We ran r2SCAN meta-GGA on Cd₂Sn₃O₈ (C2/m) and found that its theoretical band gap is 1.88 eV.